DFT results

Crystal & Symmetry & Method & Remark & me* [mₑ] \\
\hline
MoBa3O6 & C2/m & r2SCAN+D3(BJ)-ATM & - & 0.88 \\
ordered CdGeP1.5As0.5 & C2 & GLLB-SC & - & 0.07 \\
ordered LiBa0.5Ca0.5Sb0.75As0.25 & Cm & r²SCAN & doubtful & 0.41 \\
CdGeTeO6 & P312 & HSE06 & - & 0.29 \\
W4InScCu2O16 & C2 & r²SCAN & - & 2.38 \\
Al4PAs2Sb & I-4 & GGA-PBEsol & doubtful & 0.28 \\
ordered KLiS0.5Se0.5 & P4mm & r²SCAN & - & 0.34 \\
MgBeGe2P4 & I-4 & MS1 & doubtful & 0.28 \\
PbCd3TeSSe2 & Cm & r²SCAN & - & 0.31 \\
Cd3NiO4 & Pmmm & r²SCAN & doubtful: the gap is so narrow that the bands may be inverted & 0.18 \\
Bi2Sn2Te2S3 & Cm & r²SCAN & - & 0.34 \\
KICl & Cm & GGA-PBEsol & doubtful & 0.84 \\
BeHg3S4 & I-42m & HLE16 & - & 0.19 \\
ordered Zn2AsI0.5Br0.5 & I-4 & GGA-PBEsol & - & 0.10 \\
K2MgZnAu2Se4 & C222 & GGA-PBEsol & - & 0.37 \\
SnCs2BrI3 & Immm & LDA & - & 0.11 \\